DFT results

crystal & system & functional & remark & shortest distance from the molecule's H to the surface's Ti [Å] & adsorbate net charge from Bader analysis [e] \\
\hline
bare TiN(100) slab & H2 adsorbed on a full inhibitor layer of (dimethylamino)dimethyl(octyl)silane (bound by SiMe2(nOct)(NMe2) → SiC12H28N* + ½ H2; 1.1 per nm²), 1.78 nm² cell & r2SCAN+rVV10 & the reference surface relaxed to a lower form & 2.15 & -0.02 \\